Calculated properties

With PBEsol+D3, we obtain for Cs3SO4F [#215] a ΔHf of -2.19 eV per atom.
Calculations on PbBe2S3 [#164] with MACE-MPA-0 (machine-learned potential) yield a ΔHf of -0.36 eV per atom.
With DFT (r2SCAN), we obtain for Zn3CdS3Te [#160] a ΔHf of -0.80 eV per atom.
Calculations on Pd4FeNb [#65] with DFT (r2SCAN) (remark: doubtful: it includes the strain energy of another functional's geometry) yield a ΔHf of -0.27 eV per atom.
With PET-OMat-S (machine-learned potential), we obtain for GaIn2LiI4 [#10] a ΔHf of -0.71 eV per atom.
Calculations on Al2W3Ti3C4 [#156] with WC (remark: doubtful: it includes the strain energy of another functional's geometry) yield a ΔHf of -0.55 eV per atom.
With DFT-PBEsol, we obtain for Al5Ti4Ir [#123] a ΔHf of -0.50 eV per atom.
Calculations on PdNiSc2 [#123] with DFT (r2SCAN) yield a ΔHf of -0.70 eV per atom.
Calculations on Al3CuPtIr [#65] with PET-OMat-S (machine-learned potential) yield a ΔHf of -0.70 eV per atom.
Calculations on Y2TeS [R-3m] with DFT (r2SCAN) yield a ΔHf of -1.93 eV per atom.
With PET-MAD-S 1.6 (machine-learned potential), we obtain for Sn4AlMg3 [#47] a ΔHf of 0.00 eV per atom.
Calculations on Sc6Se5 [C2/m] with DFT-PBEsol yield a ΔHf of -1.51 eV per atom.
Calculations on Sn3Ir4FeLa2 [#115] with mBEEF (remark: doubtful: it includes the strain energy of another functional's geometry) yield a ΔHf of -0.57 eV per atom.
With r2SCAN+rVV10, we obtain for HfCrCN [#14] (remark: doubtful: it includes the strain energy of another functional's geometry) a ΔHf of -0.96 eV per atom.
With DFT (r2SCAN), we obtain for Zr2LaSi [#63] a ΔHf of -0.46 eV per atom.
With hybrid DFT (HSE06), we obtain for NbRb3O8 [#121] a ΔHf of -1.39 eV per atom.